As_C at a C dangling-bond site backed by three Si atoms near the SiO$_{2}$/4H-SiC{0001} interface, 1.0 Å deep in 4H-SiC, interface 2, C-face (000$\bar{1}$) 4H-SiC/SiO$_{2}$ by r²SCAN (remark: one site in one model; not checked against measurements) → passivation reaction energy (negative if exothermic) exchanging atoms with grey As and graphite (Fermi level at mid-gap of 4H-SiC) -0.24 eV